Task: estimate the HSE06 hybrid DFT result for NiCo$_{3}$Pt (R3m) (+1.5% uniaxial strain along [010]).
Answer: density of states within about 0.2 eV of the Fermi level 0.338 states/eV per atom, spin polarisation near the Fermi level -27.89 %, largest spin moment on one atom 2.251 μB, energy relative to the unstrained cell -9.111 meV/atom and uniaxial stress, positive in tension 2.956 GPa

Q: What does LAK give for Sn$_{3}$SSe$_{2}$Te$_{3}$ (P3m1)?
A: The density of states within about 0.2 eV of the Fermi level is 0.125 states/eV per atom.

Task: estimate the DFT (PBEsol) result for Pb$_{2}$La$_{4}$O (I4/mmm) (-3.6% uniaxial strain along [100]).
Answer: density of states within about 0.2 eV of the Fermi level 1.185 states/eV per atom, energy relative to the unstrained cell 10.62 meV/atom and uniaxial stress, positive in tension -3.111 GPa

Task: estimate the HSEsol result for CrTiP (P-62m) (+1.6% biaxial strain in the (0001) plane).
Answer: density of states within about 0.2 eV of the Fermi level 0.300 states/eV per atom, energy relative to the unstrained cell 9.513 meV/atom and mean in-plane stress, positive in tension 7.683 GPa